{"compound": "C4Hf2Ta3V", "space_group": "#5", "method": "HISS+SOC", "average DOS within approximately ±0.4 eV of the Fermi level [states/eV per atom]": 0.246, "mixing enthalpy with respect to Immm HfV2C2 and Immm HfTa2C2 [meV per atom]": 27.36}
{"compound": "Sc6NiRu2Ir3", "space_group": "C2/m", "method": "vdW-DF2", "average DOS within approximately ±0.4 eV of the Fermi level [states/eV per atom]": 0.414}